Computed values

## Al2Pb (space group I4/mmm)
GGA-PBE results
lattice parameter along the a axis: 3.244 angstrom
unit-cell parameter c: 12.89 angstrom
theoretical density: 6.395 g/cm3
mean nearest-neighbour (NN) spacing: 2.967 angstrom

## LiAgTe (space group F-43m)
GGA-PBEsol results
bulk modulus B: 46 GPa

## CdGa2S2Se2 (space group C2)
GGA-PBEsol results
ΔEf: -0.64 eV per atom

## Ga3AlP3As (space group Cm), -1.5% uniaxial strain parallel to [010]
WC results
average volume per atom: 21.0 Å3/atom

## B2 RuGa (space group Pm-3m)
RPBE results
density of states within about 0.2 eV of the Fermi energy: 0.950 states/eV per atom
⟨vF⟩: 4.563 10⁵ m/s

## W3MoSe8 (space group Pmm2), +0.8% uniaxial strain along [100]
rev-vdW-DF2 results
hole conductivity effective mass (directional harmonic mean): 0.916 mₑ
energy difference ΔE with respect to the unstrained lattice: 0.642 meV atom⁻¹
uniaxial stress (tension positive): 1.342 GPa

## ordered W0.75Mo0.25O3 (space group P4/mmm)
PET-MAD-S 1.6 (machine-learned potential) results
average volume per atom: 13.7 Å3/atom

## Ca2SO (space group P4/mmm)
vdW-DF-C09 results
c13: 26.29 GPa
c33: 166.3 GPa
c44: 44.66 GPa
Voigt-Reuss-Hill Poisson ratio ν_VRH: 0.203
speed of sound (longitudinal, polycrystalline): 7.145 km/s
aggregate shear-wave velocity VS: 4.362 km/s

## CsLiCrO4 (space group F-43m)
GGA-PBE results
remark: without LO-TO splitting
ω_max(Γ): 914 cm⁻¹

## ordered AlP0.25As0.75 (space group Cm)
SevenNet-l3i5 (machine-learned potential) results
remark: without LO-TO splitting
ω_max(Γ): 392 cm⁻¹

## PbGe2SiO8 (space group P3m1)
MACE-MPA-0+D3(BJ) (machine-learned potential) results
softest optical mode frequency at q = 0 (negative if unstable): -169.8 cm⁻¹

## Sr2TaSnO6 (space group P4/mmm)
GGA-PBE results
average volume per atom: 14.3 Å3/atom